First-principles data

amorphous InGaZnO4 of low density (5.53 g/cm³), In atom (bonded to 4 O; 3.44 Å from the defect) at an O vacancy holding two H (charge +2; as one H on metal and a hydroxyl; the missing O was bonded to 1 In, 1 Ga and 1 Zn; nearest metals Zn at 1.9 Å, In at 2.1 Å, Ga at 2.7 Å, Zn at 3.4 Å and Zn at 3.4 Å)
functional: LAK on r²SCAN geometries
remark: such values missed their lab check, which had only other elements; a learned potential made the glass
quadrupole coupling C_Q of ¹¹⁵In: 317 MHz